When LiAg3O2 (Ibam) ((001) biaxial strain, ε = +1.5%) is calculated with PBEsol, the longest Ag–neighbour distance in the first coordination sphere is 2.119 Å and the εzz (z normal to the (001) plane) is -1.000 %.

When Ag3AuCu2Sn2 (Amm2) (20 GPa) is calculated with PBEsol, the longest Ag–neighbour distance in the first coordination sphere is 2.844 Å and the relative volume change is -11.97 %.

When Ag2Nb3S6Te (Amm2) ((001) biaxial strain, ε = +3%) is calculated with r²SCAN, the longest Ag–neighbour distance in the first coordination sphere is 2.667 Å and the εzz (z normal to the (001) plane) is -1.649 %.

We ran PBEsol on Mn3Ni2AgP3 (Amm2) ((001) biaxial strain, ε = +0.8%) and found that its longest Ag–neighbour distance in the first coordination sphere is 2.801 Å and its εzz (z normal to the (001) plane) is -0.918 %.

We ran PBE on Li2AgAlN2 (Pmn21) (3 GPa) and found that its longest Ag–neighbour distance in the first coordination sphere is 2.969 Å and its relative volume change is -2.908 %.

When CoAgSi2 (Pmn21) (6 GPa) is calculated with PBEsol, the longest Ag–neighbour distance in the first coordination sphere is 3.063 Å and the relative volume change is -3.840 %.

We ran PBEsol on Ag3Cu3Sn2 (Pmm2) (2.5 GPa) and found that its longest Ag–neighbour distance in the first coordination sphere is 2.985 Å and its relative volume change is -2.074 %.

We ran PBEsol on Ag5CuSn2 (Pmm2) (+0.75% uniaxial strain along [100]) and found that its longest Ag–neighbour distance in the first coordination sphere is 2.998 Å and its average lateral strain is -0.245 %.

We ran r²SCAN on W4Ag3 (Fmm2) (-4.5% uniaxial strain along [001]) and found that its longest Ag–neighbour distance in the first coordination sphere is 3.244 Å and its average lateral strain is 1.203 %.

When Ag2Al2SeS3 (C2) ((001) biaxial strain, ε = +1.5%) is calculated with PBEsol, the longest Ag–neighbour distance in the first coordination sphere is 2.630 Å and the εzz (z normal to the (001) plane) is -1.807 %.

We ran PBEsol on AuAg3 (Pmmn) (+1.2% uniaxial strain along [010]) and found that its longest Ag–neighbour distance in the first coordination sphere is 2.907 Å and its average lateral strain is -0.365 %.

We ran PBEsol on Lu4Ag2LiCuS8 (Cm) ((001) biaxial strain, ε = -1.5%) and found that its longest Ag–neighbour distance in the first coordination sphere is 2.539 Å and its εzz (z normal to the (001) plane) is 1.225 %.

When KY2AgO4 (C2/m) ((010) biaxial strain, ε = -1.6%) is calculated with PBEsol, the longest Ag–neighbour distance in the first coordination sphere is 2.645 Å and the εzz (z normal to the (010) plane) is 1.033 %.

We ran r²SCAN on Ni3Ag2CuSn2 (Pmm2) ((001) biaxial strain, ε = +2%) and found that its longest Ag–neighbour distance in the first coordination sphere is 3.054 Å and its εzz (z normal to the (001) plane) is -3.632 %.

We ran PBEsol on Cu2AuAg (Pmm2) and found that its longest Ag–neighbour distance in the first coordination sphere is 2.776 Å.

When Li2AgAuPd2O4 (Pmm2) ((100) biaxial strain, ε = +1%) is calculated with PBE, the longest Ag–neighbour distance in the first coordination sphere is 2.266 Å and the εzz (z normal to the (100) plane) is -0.588 %.

We ran r²SCAN on TaW3Ag (Cm) (2.5 GPa) and found that its longest Ag–neighbour distance in the first coordination sphere is 3.225 Å and its relative volume change is -1.002 %.

When Pt2AgCu5 (Cmmm) ((010) biaxial strain, ε = +1.5%) is calculated with PBEsol, the longest Ag–neighbour distance in the first coordination sphere is 2.745 Å and the εzz (z normal to the (010) plane) is -2.116 %.

We ran PBEsol on Ni3Ag3Sn2 (Pm) ((001) biaxial strain, ε = +2%) and found that its longest Ag–neighbour distance in the first coordination sphere is 3.290 Å and its εzz (z normal to the (001) plane) is -1.821 %.

When Ti4AgCu3 (Amm2) is calculated with PBEsol, the longest Ag–neighbour distance in the first coordination sphere is 2.738 Å.

When CaAg (Cmcm) ((001) biaxial strain, ε = +1%) is calculated with r²SCAN, the longest Ag–neighbour distance in the first coordination sphere is 3.258 Å and the εzz (z normal to the (001) plane) is -0.854 %.

We ran PBE on beta-Ag2Te (P21/c) (+1.5% biaxial strain in the (001) plane) and found that its longest Ag–neighbour distance in the first coordination sphere is 3.234 Å and its εzz (z normal to the (001) plane) is -1.588 %.

When Mo5Ag (P2/m) (under uniaxial strain of -1% in the [001] direction) is calculated with PBE, the longest Ag–neighbour distance in the first coordination sphere is 3.264 Å and the average lateral strain is 0.364 %.

When Ag2CuSn (Pm) (+1.2% uniaxial strain along [010]) is calculated with PBE, the longest Ag–neighbour distance in the first coordination sphere is 3.148 Å and the average lateral strain is -0.496 %.

We ran PBE on Ag11CuSn4 (Pm) (-3% biaxial strain in the (001) plane) and found that its longest Ag–neighbour distance in the first coordination sphere is 3.287 Å and its εzz (z normal to the (001) plane) is 4.920 %.

We ran PBE on ε-Ag2V4O11 (C2/m) (+1.5% uniaxial strain along [001]) and found that its longest Ag–neighbour distance in the first coordination sphere is 2.444 Å and its average lateral strain is -0.474 %.

We ran PBE on ε-Ag3Sn (Pmmn) ((010) biaxial strain, ε = +0.8%) and found that its longest Ag–neighbour distance in the first coordination sphere is 3.090 Å and its εzz (z normal to the (010) plane) is -0.725 %.

We ran r²SCAN on CuAgCr2Ti2S8 (Imm2) (under uniaxial strain of +1% in the [100] direction) and found that its longest Ag–neighbour distance in the first coordination sphere is 2.420 Å and its average lateral strain is -0.303 %.

We ran PBEsol on orthorhombic silver aluminium oxide ((010) biaxial strain, ε = +1.2%) and found that its longest Ag–neighbour distance in the first coordination sphere is 2.496 Å and its εzz (z normal to the (010) plane) is -1.345 %.

When silver aluminum ditelluride (AgAlTe2) (Amm2) (1 GPa) is calculated with PBE+D3(BJ), the longest Ag–neighbour distance in the first coordination sphere is 2.923 Å and the relative volume change is -2.744 %.

We ran PBE on RbAgAu6S4 (Cm) and found that its longest Ag–neighbour distance in the first coordination sphere is 2.861 Å.

We ran PBEsol on AgCuAs2S2 (Pmn21) (-0.5% uniaxial strain along [100]) and found that its longest Ag–neighbour distance in the first coordination sphere is 2.523 Å and its average lateral strain is 0.157 %.